| Compound | Space group | System | Theory | Remark | Formation energy [eV] |
|---|---|---|---|---|---|
| V2Ru3Ir3 | Pm, #6 | neutral vacant Ir site (site 1 of 3), 32-atom supercell, referenced to the pure elements | DFT-LDA | doubtful: it includes the strain energy of another functional's geometry | 3.6 |
| Ba3MnSn2O9 | P-3m1, #164 | neutral Mn antisite on the Sn site, 30-atom supercell, referenced to the pure elements | HSE06 hybrid DFT | doubtful: it includes the strain energy of another functional's geometry | 1.0 |